Simulation summary

Calculations on Ba3V4O13 in C2/c with RPBE (remark: it relaxed far from the starting structure) yield an ε∞ of 3.26. Calculations on ZnAl2O4 spinel in Fd-3m with HSE yield an ε∞ of 3.13. With GGA-PBEsol, we obtain for scheelite strontium tungstate an ε∞ of 3.62. Calculations on LiGdF4 in I41/a with GGA-PBE yield an ε∞ of 2.42.